Q: What does r²SCAN give for K4U5O15(TeO3)2 (P-1, #2)?
A: The mean Bader charge (K) is 0.88 e, the mean Bader charge (U) is 3.04 e, the mean Bader charge (Te) is 2.37 e and the mean Bader charge (O) is -1.12 e.

Q: What does r²SCAN give for Pt5ZnGe (P4/mmm, #123)?
A: The mean Bader charge (Pt) is -0.33 e, the mean Bader charge (Zn) is 0.84 e and the mean Bader charge (Ge) is 0.80 e.

Q: What does r²SCAN give for Ce5Ru19P12 (P-62m, #189)?
A: The mean Bader charge (Ce) is 1.54 e, the mean Bader charge (Ru) is -0.15 e and the mean Bader charge (P) is -0.41 e.

Q: What does r²SCAN give for RbKCl2F2 (I4mm)?
A: The mean Bader charge (Rb) is 0.89 e, the mean Bader charge (K) is 0.89 e, the mean Bader charge (Cl) is -0.09 e and the mean Bader charge (F) is -0.80 e.

Task: estimate the r²SCAN result for LaMnCoP2 (I-4m2, #119).
Answer: mean Bader charge (La) 1.56 e, mean Bader charge (Mn) 0.71 e, mean Bader charge (Co) 0.14 e and mean Bader charge (P) -1.20 e

Task: estimate the r²SCAN result for Sc2O3 (R-3c, #167).
Answer: mean Bader charge (Sc) 2.09 e and mean Bader charge (O) -1.40 e

Q: What does r²SCAN give for BaPdSc2Se4 (Cmcm, #63)?
A: The mean Bader charge (Ba) is 1.41 e, the mean Bader charge (Pd) is -0.24 e, the mean Bader charge (Sc) is 1.78 e and the mean Bader charge (Se) is -1.19 e.

Q: What does r2SCAN+rVV10 give for La2Te3 (Pnma, #62)?
A: The mean Bader charge (La) is 1.71 e and the mean Bader charge (Te) is -1.14 e.

Q: What does r²SCAN give for Ca2Au5Ga3 (Cmc2_1, #36)?
A: The mean Bader charge (Ca) is 1.43 e, the mean Bader charge (Au) is -0.82 e and the mean Bader charge (Ga) is 0.40 e.

Task: estimate the r²SCAN result for ordered Hf0.5Zr1.5Ge (Fmm2, #42).
Answer: mean Bader charge (Hf) 0.56 e, mean Bader charge (Zr) 0.88 e and mean Bader charge (Ge) -1.60 e

Task: estimate the r²SCAN result for Sr3Rh8B6 (Fmmm, #69).
Answer: mean Bader charge (Sr) 1.36 e, mean Bader charge (Rh) -0.43 e and mean Bader charge (B) -0.11 e

Task: estimate the r²SCAN result for C14 Laves phase KPb2.
Answer: mean Bader charge (K) 0.74 e and mean Bader charge (Pb) -0.37 e

Q: What does r²SCAN give for SmCo2Al8 (Pbam)?
A: The mean Bader charge (Sm) is 1.28 e, the mean Bader charge (Co) is -4.50 e and the mean Bader charge (Al) is 0.97 e.

Task: estimate the r²SCAN result for Ag5SiS4 (Pmmn, #59).
Answer: mean Bader charge (Ag) 0.34 e, mean Bader charge (Si) 2.64 e and mean Bader charge (S) -1.08 e

Task: estimate the r2SCAN+rVV10 result for BiMnSn2Se5 (Cmc2_1, #36).
Answer: mean Bader charge (Bi) 1.12 e, mean Bader charge (Mn) 1.07 e, mean Bader charge (Sn) 0.91 e and mean Bader charge (Se) -0.80 e

Q: What does r²SCAN give for La2Ir4Ge3P (P-4m2)?
A: The mean Bader charge (La) is 1.64 e, the mean Bader charge (Ir) is -0.96 e, the mean Bader charge (Ge) is 0.28 e and the mean Bader charge (P) is -0.27 e.

Task: estimate the r²SCAN result for Na2ThUN4 (P2/m).
Answer: mean Bader charge (Na) 0.84 e, mean Bader charge (Th) 2.36 e, mean Bader charge (U) 2.46 e and mean Bader charge (N) -1.63 e

Q: What does r2SCAN+rVV10 give for C6H4N2S3 (Cc)?
A: The mean Bader charge (C) is 0.19 e, the mean Bader charge (H) is 0.13 e, the mean Bader charge (N) is -1.26 e and the mean Bader charge (S) is 0.29 e.

Q: What does r2SCAN+U give for BaW3O9 (Pmma, #51)?
A: The mean Bader charge (Ba) is 1.66 e, the mean Bader charge (W) is 3.02 e and the mean Bader charge (O) is -1.19 e.

Task: estimate the r²SCAN result for Mg4Ir2InSn (P-6m2, #187).
Answer: mean Bader charge (Mg) 1.54 e, mean Bader charge (Ir) -3.03 e, mean Bader charge (In) -0.01 e and mean Bader charge (Sn) -0.08 e

Q: What does r²SCAN give for V2FeCo2 (Cmc2_1, #36)?
A: The mean Bader charge (V) is 0.91 e, the mean Bader charge (Fe) is -0.53 e and the mean Bader charge (Co) is -0.64 e.

Q: What does r²SCAN give for ZrTiBi (Cmcm, #63)?
A: The mean Bader charge (Zr) is 0.71 e, the mean Bader charge (Ti) is 0.64 e and the mean Bader charge (Bi) is -1.35 e.

Q: What does r2SCAN+U give for Ge2W9O27 (Cm, #8)?
A: The mean Bader charge (Ge) is 1.36 e, the mean Bader charge (W) is 3.12 e and the mean Bader charge (O) is -1.14 e.

Q: What does r2SCAN+rVV10 give for InV4Te8 (F-43m)?
A: The mean Bader charge (In) is 0.76 e, the mean Bader charge (V) is 1.16 e and the mean Bader charge (Te) is -0.68 e.